{"compound": "ditantalum silicide", "space_group": "I4/mcm", "system": "unsupported (110) film with a thickness of 0.73 nm, made, 7 atomic planes, both surfaces ending in Ta 0.75 Å above the adjacent Si plane as cut", "method": "PBEsol on rescaled r2SCAN geometries", "remark": "this method missed its lab check on elements' work functions", "workfunction ϕ [eV]": 4.10}
{"compound": "HfN", "space_group": "Fm-3m", "system": "free-standing 0.6 nm diameter [110] nanowire, 8 atoms per repeat, as Hf4N4", "method": "RPBE on rescaled r2SCAN geometries", "remark": "this method missed its lab check on elements' work functions", "workfunction ϕ [eV]": 3.37}
{"compound": "bare Mo(100) following hydrogen adsorption, 10.1 × 10¹⁴ cm⁻² H added", "system": "0.79 nm² supercell", "method": "RPBE//r2SCAN+rVV10", "remark": "r2SCAN+rVV10 missed its lab check on level shifts; r2SCAN+rVV10's magnetism here may be an artefact", "electronic work function [eV]": 4.63, "work function shift with respect to the unmodified surface [eV]": 0.72}
{"compound": "Ni2Al3", "space_group": "P-3m1", "system": "free-standing 0.59 nm diameter [0001] nanowire, 10 atoms per repeat, as Al6Ni4", "method": "r2SCAN", "remark": "this method missed its lab check on elements' work functions; counted from a Fermi level inside its gap", "workfunction ϕ [eV]": 4.39}
{"compound": "adsorbed N(CH3)2 on the Al/Ru-terminated (110) surface of RuAl", "system": "supercell area of 1.01 nm²", "method": "rev-vdW-DF2", "work function Φ at 3.9 nm⁻² [eV]": 3.35, "mean net charge per adsorbate from Bader analysis, coverage 3.9 per nm² [e]": -0.67, "work function Φ at 4.9 nm⁻² [eV]": 3.26, "mean net charge per adsorbate from Bader analysis, coverage 4.9 per nm² [e]": -0.37, "work function Φ at 5.9 nm⁻² [eV]": 3.17, "mean net charge per adsorbate from Bader analysis, coverage 5.9 per nm² [e]": -0.55}
{"compound": "Al3Hf", "space_group": "I4/mmm", "system": "free-standing 0.81 nm diameter [100] nanowire, D022 structure, 12 atoms per repeat, as Al9Hf3", "method": "r2SCAN", "remark": "this method missed its lab check on elements' work functions; magnetic here, unlike the bulk, perhaps spuriously", "workfunction ϕ [eV]": 3.90}
{"compound": "NO/η2-CuAl(001) (Al/Cu-terminated, b < c < a setting)", "system": "supercell area of 1.23 nm²", "method": "rev-vdW-DF2", "remark": "the surface itself rearranges; at best metastable in rev-vdW-DF2", "work function Φ at 5.7 nm⁻² [eV]": 5.59, "mean net charge per adsorbate from Bader analysis, coverage 5.7 per nm² [e]": -2.18}
{"compound": "trimolybdenum silicide", "space_group": "Pm-3n", "system": "isolated [110] wire in vacuum, 0.43 nm in diameter,, 7-atom Mo5Si2 repeat unit", "method": "RPBE on rescaled r2SCAN geometries", "remark": "this method missed its lab check on elements' work functions; counted from a Fermi level inside its gap", "workfunction ϕ [eV]": 3.67}
{"compound": "Al3Pt2", "space_group": "P-3m1", "system": "unsupported (0001) film with a thickness of 0.52 nm, made, 5 atomic planes, both surfaces ending in Al 0.97 Å above the adjacent Pt plane as cut", "method": "RPBE on rescaled r2SCAN geometries", "remark": "this method missed its lab check on elements' work functions", "workfunction ϕ [eV]": 4.29}
{"compound": "Cd adatom on porous free-standing graphene lacking one six-atom ring, the 6 dangling-bond edge atoms each capped by one F", "system": "as-landed position, N_sheet = 72 with PBC", "method": "r2SCAN+rVV10", "work function of the face carrying the atom [eV]": 4.44}
{"compound": "titanium disilicide", "space_group": "Fddd", "system": "unsupported (010) film with a thickness of 1.24 nm, made, 18-atomic-layer slab, a shortest and c longest, Si termination on both sides, each cut 0.72 Å above the next Ti plane, ordered F overlayer adsorbed on the top side at a coverage of 4.9 atoms nm⁻²", "method": "r2SCAN", "remark": "this method missed its lab check on elements' work functions", "average work function of the top and bottom surfaces [eV]": 5.19}
{"compound": "Al3Ru2", "space_group": "I4/mmm", "system": "isolated [110] wire in vacuum, 0.63 nm in diameter,, 10-atom Al6Ru4 repeat unit", "method": "RPBE on rescaled r2SCAN geometries", "remark": "this method missed its lab check on elements' work functions", "workfunction ϕ [eV]": 4.25}